crystal & space group & case & theory & remark & result & lab value \\
\hline
AlIn3S6 & R3, #146 & - & r2SCAN & - & a-axis length 6.460 Å; lattice parameter c 17.36 Å & - \\
calcite-type AlBO3 & R-3c & Hg substituting for Al, 1 in 8 & PBE & - & a-axis length 4.571 Å; lattice parameter c 14.29 Å; doped-site bond distance d_avg, averaged over the 6 nearest neighbours 2.239 Å; change in cell volume per atom 5.795 % & - \\
Ir2TiHfSi4 & Pm, #6 & - & PBEsol & - & a-axis length 4.686 Å; cell length b 3.865 Å; lattice parameter c 6.407 Å & - \\
VFe3Li2O8 & P63mc, #186 & - & PBEsol & doubtful & a-axis length 5.573 Å; lattice parameter c 9.223 Å & - \\
L12 MnPt3 & - & - & PBE & - & a-axis length 3.926 Å; theoretical density 17.56 g/cm³; ⟨dNN⟩ 2.776 Å; shortest interatomic distance d_min 2.776 Å & a = 3.89 Å (Cu3Au type, X-ray diffraction) \\
SnZrS4 & P2/m, #10 & P at the S position (P_S) (next to 2 Sn and 1 Zr), 25% P & PBE+D3(BJ) & - & a-axis length 5.217 Å; cell length b 3.680 Å; lattice parameter c 6.715 Å; doped-site bond distance d_avg, averaged over the 3 nearest neighbours 2.643 Å; change in cell volume per atom -4.689 % & - \\
Sn3TiS8 & R-3m, #166 & Sb at the Sn position (Sb_Sn), 1 in 12 & PBE & - & a-axis length 7.477 Å; lattice parameter c 17.61 Å; doped-site bond distance d_avg, averaged over the 6 nearest neighbours 2.613 Å; change in cell volume per atom 0.229 % & - \\
Pb3S2Se & P-3m1, #164 & Sb at the Pb position (Sb_Pb) (next to 3 S and 3 Se), 8.33% Sb & PBEsol & - & a-axis length 4.241 Å; lattice parameter c 10.18 Å; doped-site bond distance d_avg, averaged over the 6 nearest neighbours 2.864 Å; change in cell volume per atom -0.518 % & - \\
Cr3Ir & Pm-3n & Ru substituting for Ir, 25% Ru & r2SCAN & - & a-axis length 4.601 Å; doped-site bond distance d_avg, averaged over the 12 nearest neighbours 2.557 Å; change in cell volume per atom -0.287 % & - \\
GaYSe3 & P3m1, #156 & - & PBE+D3(BJ) & - & a-axis length 4.003 Å; lattice parameter c 9.419 Å; theoretical density 5.026 g/cm³; ⟨dNN⟩ 2.553 Å; average interlayer distance d 9.419 Å & - \\
α-PbO & - & - & rev-vdW-DF2 & - & a-axis length 4.033 Å; theoretical density 9.047 g/cm³; ⟨dNN⟩ 2.341 Å; average interlayer distance d 5.038 Å & a = 3.986, c = 5.011 Å (litharge), density = 9.35 g/cm³ (red, tetragonal (litharge), 303 K, X-ray) \\
Sr2Cs5Sb3 & I4/mmm, #139 & - & PBEsol & - & a-axis length 5.864 Å; lattice parameter c 27.20 Å; theoretical density 4.279 g/cm³; ⟨dNN⟩ 3.678 Å; shortest interatomic distance d_min 3.355 Å & - \\